DFT results

Calculations on palladium silver selenide (Pd4AgSe) (P21/m) with r²SCAN yield a ħω_p of 3.02 eV, a root-mean-square Fermi velocity of 2.81 ×10⁵ m/s, a ρ_0λ product of 17.0 ×10⁻¹⁶ Ω m², a smallest principal plasma frequency of 2.25 eV, a max. plasma freq. of 3.41 eV and a resistivity–mean free path product along the best axis of 14.1 ×10⁻¹⁶ Ω m². With r²SCAN, we obtain for intermetallic Rh6In5Al (Cmmm) a ħω_p of 4.68 eV, a root-mean-square Fermi velocity of 4.78 ×10⁵ m/s, a ρ_0λ product of 14.9 ×10⁻¹⁶ Ω m², a smallest principal plasma frequency of 4.62 eV, a max. plasma freq. of 4.74 eV and a resistivity–mean free path product along the best axis of 13.7 ×10⁻¹⁶ Ω m². Calculations on intermetallic Ag3Ga5 (Imm2) with r²SCAN yield a ħω_p of 6.81 eV, a root-mean-square Fermi velocity of 10.1 ×10⁵ m/s, a ρ_0λ product of 11.3 ×10⁻¹⁶ Ω m², a smallest principal plasma frequency of 5.81 eV, a max. plasma freq. of 7.65 eV and a resistivity–mean free path product along the best axis of 9.40 ×10⁻¹⁶ Ω m². With r²SCAN, we obtain for calcium lanthanum palladium germanide (CaLaPd4Ge2) (P-6m2) a ħω_p of 5.48 eV, a root-mean-square Fermi velocity of 6.61 ×10⁵ m/s, a ρ_0λ product of 11.8 ×10⁻¹⁶ Ω m², a smallest principal plasma frequency of 2.35 eV, a max. plasma freq. of 6.51 eV and a resistivity–mean free path product along the best axis of 8.65 ×10⁻¹⁶ Ω m². With r²SCAN, we obtain for titanium iridium germanide (TiIrGe) (Ima2) a ħω_p of 1.57 eV, a root-mean-square Fermi velocity of 1.39 ×10⁵ m/s, a ρ_0λ product of 32.3 ×10⁻¹⁶ Ω m², a smallest principal plasma frequency of 1.18 eV, a max. plasma freq. of 2.09 eV and a resistivity–mean free path product along the best axis of 19.5 ×10⁻¹⁶ Ω m². With r²SCAN, we obtain for Sc3RhAl3Sn2 (P-62m) a ħω_p of 2.89 eV, a root-mean-square Fermi velocity of 4.54 ×10⁵ m/s, a ρ_0λ product of 27.4 ×10⁻¹⁶ Ω m², a smallest principal plasma frequency of 2.88 eV, a max. plasma freq. of 2.92 eV and a resistivity–mean free path product along the best axis of 24.3 ×10⁻¹⁶ Ω m². With r²SCAN, we obtain for Au5Al3 (Cm) a ħω_p of 4.49 eV, a root-mean-square Fermi velocity of 8.10 ×10⁵ m/s, a ρ_0λ product of 20.8 ×10⁻¹⁶ Ω m², a smallest principal plasma frequency of 3.39 eV, a max. plasma freq. of 5.14 eV and a resistivity–mean free path product along the best axis of 16.1 ×10⁻¹⁶ Ω m². Calculations on intermetallic Au4Zn3 (R-3) with r²SCAN yield a ħω_p of 7.55 eV, a root-mean-square Fermi velocity of 11.9 ×10⁵ m/s, a ρ_0λ product of 10.6 ×10⁻¹⁶ Ω m², a smallest principal plasma frequency of 7.26 eV, a max. plasma freq. of 7.69 eV and a resistivity–mean free path product along the best axis of 10.3 ×10⁻¹⁶ Ω m². Calculations on potassium sodium nitride (KNaN) (C2/m) with r2SCAN+rVV10 yield a ħω_p of 3.16 eV, a root-mean-square Fermi velocity of 5.79 ×10⁵ m/s, a ρ_0λ product of 32.1 ×10⁻¹⁶ Ω m², a smallest principal plasma frequency of 0.93 eV, a max. plasma freq. of 3.85 eV and a resistivity–mean free path product along the best axis of 20.6 ×10⁻¹⁶ Ω m². With r²SCAN, we obtain for lanthanum nickel rhodium arsenide (La2Ni3RhAs4) (P-4m2) a ħω_p of 3.01 eV, a root-mean-square Fermi velocity of 4.01 ×10⁵ m/s, a ρ_0λ product of 26.7 ×10⁻¹⁶ Ω m², a smallest principal plasma frequency of 2.58 eV, a max. plasma freq. of 3.20 eV and a resistivity–mean free path product along the best axis of 22.7 ×10⁻¹⁶ Ω m². With r²SCAN, we obtain for As2PdS3Sc6 (C2/m) a ħω_p of 2.61 eV, a root-mean-square Fermi velocity of 3.30 ×10⁵ m/s, a ρ_0λ product of 25.9 ×10⁻¹⁶ Ω m², a smallest principal plasma frequency of 1.95 eV, a max. plasma freq. of 3.21 eV and a resistivity–mean free path product along the best axis of 18.9 ×10⁻¹⁶ Ω m². Calculations on zirconium copper carbide (Zr6CuC4) (Cmcm) with r²SCAN yield a ħω_p of 2.20 eV, a root-mean-square Fermi velocity of 2.65 ×10⁵ m/s, a ρ_0λ product of 29.8 ×10⁻¹⁶ Ω m², a smallest principal plasma frequency of 1.60 eV, a max. plasma freq. of 2.77 eV and a resistivity–mean free path product along the best axis of 19.7 ×10⁻¹⁶ Ω m².